First-principles data

Formula; Space group; System; Method; Remark; Maximum zone-center phonon frequency (no LO-TO splitting) [1/cm]
GaPt2TiSr; I-4m2; -1% biaxial strain in the (001) plane; HISS; without LO-TO splitting; 244
Al3In2P5; I-4m2; at 3 GPa; PBE0; without LO-TO splitting; 473